Computed values

r2SCAN meta-GGA gives VAu<sub>3</sub> (P4/mmm) a formation energy of -0.14 eV/atom.